DFT results

When Y_La in hexagonal lanthanum sesquioxide (P-3m1, trigonal) (charge +1, spin 1/2, about C1 symmetry, nucleus: O with 1 Y at 2.26 Å and 3 La at 2.38 to 2.52 Å, 2.96 Å from the atom with the most spin) is calculated with DFT-HSE06, the local p-channel spin population (PAW-sphere projection) is 0.049 electrons.